* pristine Ag(111), ordered monolayer of the thiol C6H6S (R-SH → RS* + ½ H2, R = phenyl), Γ = 4.63 molecules nm⁻², 2/cell: BEEF-vdW on rev-vdW-DF2 geometries (remark: not checked against measurements) work function Φ of the uncoated substrate 4.65 eV
* flake-C13 adsorbed on Mo(321), flake-C13: three fused rings of six bare carbon atoms, around one that they share: rev-vdW-DF2 minimum adsorbate–surface C–Mo distance 2.04 Å, maximum C–C bond distance in the adsorbate 1.47 Å
* rocksalt-structured Al0.75Sc0.25N with 8.33% of its cation sites taken by Zn and 8.33% by Si, zero pressure, one Al28Sc12Si4Zn4N48 SQS: r2SCAN+rVV10 (remark: not checked against measurements) a-axis lattice parameter 4.180 Å
* interstitial hydrogen in amorphous indium zinc oxide (In:Zn = 2:1), model 1 (168 atoms/cell), Fermi level at EC, reservoir ½H2: HSE06 (remark: a learned potential made the glass; not checked against measurements; includes a lasting rearrangement of the glass) formation energy of the charge -1 defect at its most stable site as an OH group with two electrons trapped alongside -0.27 eV
* ZnMe2 adsorbed on α-cristobalite SiO2(101) with 2.4 OSiMe3 and 2.4 OH per nm², coverage 0.61 × 10¹⁴ cm⁻², molecular state: ωB97M-V//r2SCAN+rVV10 (remark: not checked against measurements; distant slab atoms move, so it may depend on the cell's size; one of several forms of this termination) adsorption energy E_ads (negative = exothermic) -0.68 eV
* gaseous MoCp2H2, name: bis(cyclopentadienyl)dihydridomolybdenum: binary-encounter-Bethe (BEB) theory on Hartree-Fock orbitals with an ωB97M-V threshold (remark: not checked against measurements; Hartree-Fock's electronic state may differ from DFT's) Maxwellian electron-impact ionization rate coefficient at Te = 2 eV 2e-15 m³/s, Maxwellian electron-impact ionization rate coefficient at Te = 3 eV 1e-14 m³/s, Maxwellian electron-impact ionization rate coefficient at Te = 5 eV 5.1e-14 m³/s, Maxwellian electron-impact ionization rate coefficient at Te = 10 eV 2.2e-13 m³/s
* 180° domain wall on the (31-40) plane in wurtzite MgTe, IDB* with kinks 3.5 u.c. apart, migration step = shift of the existing kinks, -3% biaxial strain ⊥ c: r2SCAN+rVV10 mean bond distance around Mg atoms in the domain interior 2.759 Å, average length of the bonds formed by Mg at the domain boundary 2.753 Å, ⟨d(Mg)⟩, saddle point of wall motion 2.749 Å
* 3R-molybdenum disulfide [R3m, rhombohedral], H on the S site, Wyckoff 3a site with 3 Mo neighbours, mean distance 2.40 Å, chemical potentials set to the elemental phases: HSE06 (remark: not checked against measurements) formation energy ΔEf with the Fermi level at the center of the bandgap 2.53 eV, q minimizing the formation energy E_f(q) at EF = Eg/2 above the VBM -1 e, formation energy (charge +1, Fermi level at VBM) 2.48 eV, formation energy (charge 0, Fermi level at VBM) 2.59 eV, formation energy (charge -1, Fermi level at VBM) 3.20 eV